| formula | symmetry | theory | computed band gap [eV] |
|---|---|---|---|
| KLaP2S6 | P2_1/c, #14 | hybrid DFT (HSE06) | 3.9 |
| CaB12 | Fm-3m | DFT (r2SCAN) | 0.0 |
| In8ZrSi7O28 | Cm, #8 | B3LYP | 4.6 |
| Sn3WO6 | C2/c, #15 | hybrid DFT (HSE06) | 1.9 |
| Sc4Ti3O12 | P-1 | DFT (r2SCAN) | 3.2 |
| Mg3MoO6 | R3, #146 | r2SCAN+rVV10 | 2.8 |
| Sr3Rh4Ga4 | I-43m, #217 | DFT (r2SCAN) | 0.0 |
| Nb5In2 | C2/m, #12 | r2SCAN+rVV10 | 0.0 |
| KLiF2 | P4/nmm | DD-r2SCANH | 12.9 |
| TiTa2 | I4/mmm | DFT (r2SCAN) | 0.0 |
| Sc10Te19 | P42/n | hybrid DFT (HSE06) | 0.0 |
| TiNi27Si26 | Pm-3m, #221 | DFT (r2SCAN) | 0.0 |